DFT results

When an O atom (of a hydroxyl; neighbours In at 2.23 Å (which has 6 O), In at 2.28 Å (6 O), In at 2.38 Å (6 O), In at 2.58 Å (6 O); H at 0.970 Å; 0.97 Å from the defect) at interstitial H (charge +1; as a hydroxyl; nearest metals In at 2.5 Å, In at 2.5 Å, In at 2.6 Å, In at 2.7 Å and In at 2.8 Å) in amorphous In2O3 is calculated with LAK ΔSCF on r2SCAN geometries (remark: a learned potential made the glass; without the cell's charged background, about 0.2 eV higher per unit of positive charge), the O 1s XPS binding energy shift vs. the mean over O atoms in the defect-free film is 1.68 eV. When reacted AlCl3 (split into Al (on N) and 3 × Cl (on Si)) on bare β-Si3N4(0001) (coverage 0.67 per nm²) is calculated with r2SCAN on r2SCAN+rVV10 geometries (remark: the surface is metastable, as it has a lower form; other products may be lower), the E_vac(with adsorbate) − E_vac(without adsorbate) is 0.00 eV. We ran B2GP-PLYP-D3(BJ)//ωB97X-D3(BJ) on the gas-phase dissociative electron attachment e⁻ + SiPh(OMe) → SiPh⁻ + OCH3 (remark: not checked against measurements) and found that its minimum energy thermochemically required for the reaction at 0 K is 3.55 eV. When a random distribution of Si on the Ta sublattice of TaSi2 (space group P6222) (3.2 per 100 lattice sites, or 10% of the Ta sites) is calculated with r2SCAN on PBEsol geometries (remark: many defects may have changed form on relaxing), the approximate Ta share of the projected DOS at the Fermi level is 78 % and the approximate Si share of the projected DOS at the Fermi level is 22 %. We ran r2SCAN+rVV10 on one Cs atom on free-standing pristine monolayer 1T-ZrS2 (remark: this method missed its lab check) and found that its E_b at the lowest-energy site, relative to the free atom (positive = bound) is 3.21 eV and its relative energy of the deepest site (zero: Cs atom in its bulk) is -2.43 eV. We ran transition-state theory on r2SCAN-D4//PBE0-D3(BJ) on the gas-phase reaction InMe2(OiPr) + HF → InMeF(OiPr) + CH4 (remark: not checked against measurements; the barrier from the reactants' complex may be much higher) and found that its log10 of the pseudo-first-order rate constant in s⁻¹ at 100 Pa of co-reactant and 200 °C is 2.0, its log10 of the pseudo-first-order rate constant in s⁻¹ at 100 Pa of co-reactant and 300 °C is 2.1 and its log10 of the pseudo-first-order rate constant in s⁻¹ at 100 Pa of co-reactant and 400 °C is 2.1. We ran CCSD(T)//ωB97X-D3(BJ) on gaseous ZnHI (name: hydridoiodozinc) (remark: not checked against measurements) and found that its vertical ionization potential is 9.69 eV, its adiabatic ionization energy (AIE) is 9.55 eV and its EA_adiab is 0.45 eV. When tetragonal (P42/nmc) ZrO2 with Y on 3.12% of the cation sites and Ta on 3.12% of the cation sites (stress-free, one quasi-random Zr30YTaO64 cell) is calculated with r2SCAN+rVV10 (remark: this method missed its lab check; functionals disagree widely), the orientationally averaged static dielectric constant, clamped cell is 56.3, the smallest eigenvalue of the static ε_r tensor at zero strain change is 19.3, the intermediate principal low-frequency dielectric constant at constant strain, ionic plus electronic is 70.9 and the maximum principal value of the clamped static dielectric tensor (constant strain) is 78.6. When the point defect Mg_{B} in c-BAs is calculated with DD-RSH-CAM, the nearest-neighbor Mg-As distance (charge state 0) is 2.32 Å, the off-center displacement of Mg (charge state 0) is 0.05 Å, the nearest-neighbor Mg-As distance (charge state -1) is 2.30 Å and the off-center displacement of Mg (charge state -1) is 0.01 Å. We ran LAK on r2SCAN geometries on an O atom (bonded to 2 In and 2 Zn; 3.41 Å from the defect) at an O vacancy holding one H (charge +1; as H on metal; the missing O was bonded to 2 In and 2 Ga; nearest metals Ga at 1.9 Å, In at 2.2 Å, Ga at 2.6 Å, In at 2.8 Å and In at 3.5 Å) in amorphous InGaZnO4 cooled from the melt at 270 K/ps (remark: such values missed their lab check; a learned potential made the glass; the sign means little, as η is near 1) and found that its NQCC C_Q for ¹⁷O is -2.59 MHz. When La3Pd5Si (space group Imma) (r2SCAN structure, axes a < c < b) is calculated with PBEsol + Boltzmann transport with a constant mean free path (remark: the same calculation in r2SCAN missed its lab check), the ordinary R_H (B ∥ a, B → 0, 295 K) is -1.32 ×10⁻¹⁰ m³/C, the ordinary low-field Hall coefficient R_H for B ∥ b at 295 K (negative for electrons) is -3.52 ×10⁻¹⁰ m³/C, the ordinary weak-field Hall coefficient at 295 K with the field along the c axis (negative for electron-like carriers) is -2.61 ×10⁻¹⁰ m³/C and the directionally averaged low-field Hall coefficient R_0 at T = 295 K is -2.49 ×10⁻¹⁰ m³/C. When a C atom (bonded to 2 H, C and Al; one of 3 alike) of intact adsorbed AlEt3 on amorphous SiO2 with 4.1 OH per nm² (coverage 0.69 per nm²) is calculated with r2SCAN on r2SCAN+rVV10 geometries (remark: one small patch, and a learned potential made the glass; the surface is metastable, as it has a lower form; at best metastable, as a reacted form is lower), the Q_Bader of C (ground state) is -0.63 e, the Bader charge on C in the core-hole state, including the charge of the hole is -1.31 e, the core-hole-induced increase in the adsorbate's Bader electron count (overestimates CT) is 0.07 and the spread of the C 1s initial-state shifts across like atoms (highest minus lowest) is 0.55 eV. We ran RPBE//rev-vdW-DF2 on AlH3(N(CH3)3) adsorbed on Mo(110) precovered with 10.7 F per nm² (1.12 nm² cell) (remark: the same calculation in rev-vdW-DF2 missed its lab check on clean surfaces; the layer rearranges into a higher form than its reference, and a lower one may exist; an adsorbed state may be short-lived; it may split as it lands; the layer has a lower arrangement that the search missed) and found that its chemisorption or physisorption energy (negative if bound) is -2.22 eV and its coverage-induced change in adsorption energy from the clean surface (positive if weaker) is 0.38 eV. We ran r2SCAN+rVV10//rev-vdW-DF2 on CH2CHCCH(ad) → CH2CHCC(ad) + H(ad) on β-Mo2N(001) (Mo/N-terminated) (remark: not checked against measurements; the program warned about an electronic state) and found that its reaction energy for separately adsorbed reactants and products is -0.04 eV. We ran harmonic transition-state theory on r2SCAN+rVV10//rev-vdW-DF2 on the reaction Ru(C2H5)Cp(CO)* → Ru(C2H5)(CO)* + (Cp)* on Ru(0001) (remark: the same calculation in rev-vdW-DF2 missed its lab check on barriers; DFT didn't follow the whole path) and found that its log10(k_1/s⁻¹), forward step, T = 200 °C is 7.2, its log10(k_1/s⁻¹), forward step, T = 300 °C is 8.3, its log10(k_1/s⁻¹), forward step, T = 400 °C is 9.1 and its common logarithm of the rate constant of the back reaction in s⁻¹ per site, at 300 °C and unit coverages is 0.2. We ran HSE06 (partly with r2SCAN force constants) + T-matrix on the point defect Fe_{Al} in wurtzite AlN (charge -1, 4 unpaired electrons) (remark: not checked against measurements; the defect's scattering is probably a little low; a weak resonance can come from the cell's size; leaves out scattering by the defect's spin or reorientation) and found that its resonant frequency of phonon–defect scattering is 2.6 THz. We ran r2SCAN+rVV10 on the removal of one surface atom as SiF(g) on Cl-passivated Si(111) (one Cl per top Si atom) in which 5.2 Cl/nm² have been swapped for F (1.15 nm² cell) (remark: not checked against measurements; an upper bound) and found that its energy cost of removal at the easiest site found, with any ligands abstracted from the surface is 6.16 eV. We ran binary-encounter-Bethe (BEB) theory on Hartree-Fock orbitals with an ωB97M-V threshold on gaseous Rh(NH2)2 (name: diamidorhodium) (remark: not checked against measurements; its ionization threshold is unsure; Hartree-Fock's electronic state may differ from DFT's) and found that its ⟨σ_ion v⟩ for Maxwellian electrons at kT_e = 2 eV is 3.9e-16 m³/s, its ⟨σ_ion v⟩ for Maxwellian electrons at kT_e = 3 eV is 2.7e-15 m³/s, its ⟨σ_ion v⟩ for Maxwellian electrons at kT_e = 5 eV is 1.6e-14 m³/s and its ⟨σ_ion v⟩ for Maxwellian electrons at kT_e = 10 eV is 7.6e-14 m³/s. We ran DFT-r2SCAN on HfRuP (space group P-62m) (remark: not checked against measurements; the lattice has imaginary phonons at 295 K in one or more functionals) and found that its S_F, summed over both spins is 19.2 Å⁻², its average Fermi velocity is 2.99 ×10⁵ m/s and its density of states at the Fermi level is 0.749 states/(eV atom). We ran ωB97M-V//ωB97X-D3(BJ) on gaseous SnMe3(OiPr) (name: isopropoxotrimethyltin) and found that its O 2p contribution to the hole orbital after ionisation without geometry relaxation is 65 %, its C 2p contribution to the hole orbital after ionisation without geometry relaxation is 23 %, its H 1s contribution to the hole orbital after ionisation without geometry relaxation is 8 % and its root-mean-square radius of the orbital emptied on vertical ionisation is 1.8 Å. When WF6 on Ge(100)(2×1) with a single OH and a single H on each dimer, the OH groups aligned on one side of the row (coverage 0.78 per nm², intact) is calculated with r2SCAN+rVV10, the adsorption-induced deformation energy of the surface is 0.31 eV, the adsorbate contribution to the deformation energy is 1.46 eV, the interaction energy of the deformed adsorbate and surface is -2.69 eV and the dispersion component of the adsorption energy from the nonlocal correlation functional is -0.35 eV. When the point defect H_{i} in anatase TiO2 (space group I41/amd) (charge +1, Cs symmetry, local vibrational mode: the highest of 2, mainly a stretch of O-H) is calculated with DFT-r2SCAN, the 1D anharmonic fundamental frequency along this mode is 3389 cm⁻¹, the first overtone ν_02 (anharmonic) is 6587 cm⁻¹, the anharmonic fundamental ν_01 after H → D isotopic substitution is 2502 cm⁻¹, the anharmonicity-corrected H/D isotopic wavenumber ratio is 1.355 and the anharmonic frequency shift relative to the harmonic value is -5.1 %. When thermal ALD of Ir on Ir(111) using CpIr(1,3-butadiene) and N2O (doses: 10 Pa for 2 s then 100 Pa for 10 s, with 5 s purges) is calculated with a mean-field microkinetic model on optB88-vdW//rev-vdW-DF2 (worse than guessing on published processes) (remark: this model missed its lab check; the model has no sink for the precursor's carbon, so any that stays limits growth; self-limited growth; the outcome rests on a by-product's vapour pressure, which is very unsure), the net areal density of Ir atoms added per cycle at 400 °C is 0.20 atoms/nm². When the reaction Si-O + HBr → Si-Br + H-O of one molecule with one Si-O bond in organosilicate glass (SiCOH) with two methyl groups to three Si (modelled as Si27C18O45H54) (at one 1.62 Å bond picked as typical, with the attacked Si bonded to 3 O and 1 C, and the leaving O to 2 Si at an angle of 150° to the bond) is calculated with transition-state theory on r2SCAN+rVV10 (remark: not checked against measurements; the glass is a bond-switching model; may be several orders of magnitude too high; rough, as the saddle's unstable mode wasn't resolved; no tunnelling or back reaction), the log10(k/s⁻¹) at 25 °C, with the molecule already next to the bond is -16.5 and the lg r at 25 °C (reaction frequency r per bond in s⁻¹, gas uptake equilibrated at 1 bar) is -19.8.